Simulation summary

According to harmonic transition-state theory on r2SCAN+rVV10//rev-vdW-DF2, the reaction cyclo[CH(SiI<sub>3</sub>)CHCHCHCH]* → (Cp)* + SiI<sub>3</sub>* on Ni/Si-terminated NiSi(111) (remark: the same calculation in rev-vdW-DF2 missed its lab check on barriers) has a log10 of the forward rate constant in s⁻¹ (200 °C) of 5.6, a log10 of the forward rate constant in s⁻¹ (300 °C) of 7.0, a log10 of the forward rate constant in s⁻¹ (400 °C) of 7.9, a log10 of the backward rate constant in s⁻¹ (300 °C, per site at unit coverages) of -4.1 and a log10 of the reaction probability per collision from the gas (300 °C) of 0.0.
At the harmonic transition-state theory on optB88-vdW//rev-vdW-DF2 level, the reaction Ru(chd)(CO)3* + O* → Ru(cyclo[CH2CHCHCHCHCH])(CO)3* + OH* on Ru(0001) precovered with 5.0 O per nm² (1.59 nm² cell, chd: 1,3-cyclohexadiene) (remark: the same calculation in rev-vdW-DF2 missed its lab check on clean surfaces' barriers; may be too fast, as any rise to the separated fragments isn't counted) shows a log10 of the forward rate constant in s⁻¹ (200 °C, per site at unit coverages) of 2.1, a log10 of the forward rate constant in s⁻¹ (300 °C, per site at unit coverages) of 4.3 and a log10 of the forward rate constant in s⁻¹ (400 °C, per site at unit coverages) of 5.8.
According to harmonic transition-state theory on rev-vdW-DF2, the reaction CH3OH* → CH2OH* + H* on Mo(110) precovered with 7.1 F per nm² (1.12 nm² cell) (remark: this method missed its lab check on clean surfaces' barriers; the barrier may be too high, as the path starts above the reactants' lowest state; the layer rearranges into a higher form than its reference, and a lower one may exist) has a log10 of the forward rate constant in s⁻¹ (200 °C) of 3.6, a log10 of the forward rate constant in s⁻¹ (300 °C) of 5.2 and a log10 of the forward rate constant in s⁻¹ (400 °C) of 6.3.
At the harmonic transition-state theory on r2SCAN+rVV10//rev-vdW-DF2 level, the reaction Mo(N(CH3)2)3(NH3)* → Mo(N(CH3)2)3* + NH3* on Mo/N-terminated β-Mo2N(001) (remark: the same calculation in rev-vdW-DF2 missed its lab check on barriers) shows a log10 of the forward rate constant in s⁻¹ (200 °C) of 4.8, a log10 of the forward rate constant in s⁻¹ (300 °C) of 6.3 and a log10 of the forward rate constant in s⁻¹ (400 °C) of 7.3.
According to harmonic transition-state theory on RPBE//rev-vdW-DF2, the reaction CH3C* → CH2C* + H* on Si-terminated TiSi(210) (axes b < c < a) has a log10 of the forward rate constant in s⁻¹ (200 °C) of 7.3, a log10 of the forward rate constant in s⁻¹ (300 °C) of 8.3, a log10 of the forward rate constant in s⁻¹ (400 °C) of 9.1 and a log10 of the backward rate constant in s⁻¹ (300 °C, per site at unit coverages) of 10.8.
According to harmonic transition-state theory on r2SCAN+rVV10//rev-vdW-DF2, C–B bond scission in BC* to give C* and B* on Ir(111) (remark: the same calculation in rev-vdW-DF2 missed its lab check on barriers) has a log10 of the forward rate constant in s⁻¹ (200 °C) of 3.0, a log10 of the forward rate constant in s⁻¹ (300 °C) of 4.8, a log10 of the forward rate constant in s⁻¹ (400 °C) of 6.0 and a log10 of the backward rate constant in s⁻¹ (300 °C, per site at unit coverages) of 0.8.
At the harmonic transition-state theory on r2SCAN+rVV10//rev-vdW-DF2 level, CHCHC* decomposition to CHC* + CH* on an Si-terminated IrSi(011) slab with axes labelled so that b < a < c (remark: the same calculation in rev-vdW-DF2 missed its lab check on barriers; the barrier may be far too high, as the path may not begin at the reactant's lowest pose) shows a log10 of the forward rate constant in s⁻¹ (200 °C) of -6.4, a log10 of the forward rate constant in s⁻¹ (300 °C) of -3.0, a log10 of the forward rate constant in s⁻¹ (400 °C) of -0.6 and a log10 of the backward rate constant in s⁻¹ (300 °C, per site at unit coverages) of 5.1.
According to harmonic transition-state theory on rev-vdW-DF2, the elementary step CH<sub>3</sub>CH<sub>2</sub>CH<sub>3</sub>* → CH<sub>3</sub>CH<sub>2</sub>CH<sub>2</sub>* + H* at the Al/Ni-terminated (110) surface of NiAl (remark: this method missed its lab check on barriers) has a log10 of the forward rate constant in s⁻¹ (200 °C) of -1.0, a log10 of the forward rate constant in s⁻¹ (300 °C) of 1.2, a log10 of the forward rate constant in s⁻¹ (400 °C) of 2.8, a log10 of the backward rate constant in s⁻¹ (300 °C, per site at unit coverages) of 7.3 and a log10 of the reaction probability per collision from the gas (300 °C) of -11.5.